Calculated properties

Rh2ZnGa (Pmma) was studied in DFT-r2SCAN, where its main component Vzz of the EFG tensor at Zn equals 0.93 ×10²¹ V/m², its Zn quadrupolar asymmetry parameter ηQ equals 0.22, its modulus of the zinc nuclear quadrupole coupling e²Qq/h equals 2.73 MHz, its position of the highest-frequency peak in the zinc NQR spectrum equals 0.812 MHz, its main component Vzz of the EFG tensor at Ga equals -1.33 ×10²¹ V/m² and its Ga quadrupolar asymmetry parameter ηQ equals 0.32.